Calculated properties

Task: estimate the MACE-MPA-0 (machine-learned potential) result for the (001) surface of BaSn (Cmcm) (9.4 Å film).
Answer: surface energy per unit area 0.46 J/m2

Q: What does GGA-PBE give for a (110) film of CuAl (about 10 Å thick, with Bi for the outermost Al)?
A: The density of electronic states g(E) within roughly 0.2 eV on either side of the Fermi level is 0.448 states/eV per atom.

Q: What does GGA-PBE give for Ga3PAsSb (Imm2) (remark: doubtful: the gap is so narrow that the bands may be crossed or inverted)?
A: The calculated energy band gap is 0.06 eV.

Task: estimate the PBE+D3(BJ) result for a 2D sheet of hexagonal WPI (P63mc) (3 layers).
Answer: density of electronic states g(E) within roughly 0.2 eV on either side of the Fermi level 0.380 states/eV per atom

Q: What does r²SCAN give for neutral S on the Hg site (S_Hg) in tetragonal Cd2HgS3 (I-4m2) (under +1% of biaxial strain in the (001) plane, 30-atom cell)?
A: The calculated largest eigenvalue gap in the neighborhood of the Fermi level is 1.012 eV and the calculated electronic gap between occupied and empty levels is 1.012 eV.

Task: estimate the r²SCAN result for a neutral vacancy on the I sublattice (V_I) in a sheet of YCI (24-atom cell).
Answer: height difference Δz between the highest and lowest atoms 6.993 Å, average outward displacement of the defect's nearest neighbors 0.125 Å and maximum displacement of a host atom from its unrelaxed position 0.131 Å

Task: estimate the GGA-PBE result for rhombohedral Ga2ScAlSe6 (R3).
Answer: volume 22.6 Å^3/atom

Q: What does vdW-DF2 give for C-site B (B_C) (site 3 of 7) in rhombohedral TiSi6C7 (R3m) (14.3% B)?
A: The calculated electronic gap between occupied and empty levels is 0.000 eV.

Q: What does GGA-PBE give for the (010) surface of Sc5InN6 (Cmmm) (20.5 Å film)?
A: The surface energy per unit area is 1.14 J/m2.

Task: estimate the GGA-PBEsol result for TiBiScRuO6 (R3).
Answer: E_form -2.16 eV per atom

Task: estimate the GGA-PBE result for a neutral H interstitial in wurtzite AlN (P63mc) (48-atom cell).
Answer: net magnetic moment of the simulation cell (spin only) 1 μB and maximum local spin moment 0.183 μB

Q: What does DFT-LDA give for rhombohedral CeIr3 (R-3m) (remark: doubtful: the average over energy may be far from the value at the Fermi level itself, and can even change the other way)?
A: The density of electronic states g(E) within roughly 0.4 eV on either side of the Fermi level is 1.529 states/eV per atom.

Q: What does r²SCAN give for a neutral vacancy on the Pt sublattice (V_Pt) (site 2 of 3) in triclinic PdPtGe (P1) (27-atom cell, from the pure elements) (remark: doubtful: it includes the strain energy of another functional's geometry)?
A: The E_form is 0.51 eV.

Q: What does HSEsol give for a (101)-oriented slab of Bi2O2Te (about 8 Å thick (on the ordered crystal's own axes), with Sb for the outermost Bi)?
A: The calculated lowest direct band-gap energy E_dir is 1.611 eV.

Q: What does SevenNet-l3i5 (machine-learned potential) give for orthorhombic Cs4Ag3AuO4 (Fmm2)?
A: The B0 is 23 GPa.

Q: What does WC give for monoclinic AlTaO4(001) (C2/m) (18.6 Å film)?
A: The electron affinity (EA) is 3.14 eV.